Formula, Space group, Method, Square root of the one-axis MSD of tin atoms at 298 K calculated with the r²SCAN functional [angstrom]
Cu2ZnSnS4, I-42m, "r²SCAN, harmonic", 0.0905
D019 Mg₃Sn, -, "r²SCAN, harmonic", 0.1164